Task: estimate the DFT (r2SCAN) result for an O atom (bonded to 2 In and 2 Zn; 3.44 Å from the defect) at an O vacancy holding two H (charge +2; as one H on metal and a hydroxyl; the missing O was bonded to 4 In; nearest metals In at 1.9 Å, In at 2.0 Å, In at 2.4 Å, In at 2.6 Å and In at 3.3 Å) in amorphous In-Zn oxide (In:Zn = 2:1) (remark: not checked against measurements; a learned potential made the glass; includes a lasting rearrangement of the glass; without the cell's charged background, about 0.2 eV higher per unit of positive charge; with the core hole its sign may differ).
Answer: initial-state contribution to the O 1s binding energy shift from the average over O atoms in the defect-free film 0.14 eV and O 1s binding energy shift in the initial-state approximation, relative to the same atom without the defect 0.02 eV